When neutral interstitial hydrogen in ZrPd$_5$Ag$_2$ in I4/mmm, #139 (simulation box of 32 atoms) is calculated with r²SCAN, the density of states within about 0.4 eV of the Fermi level is 0.331 states/eV per atom.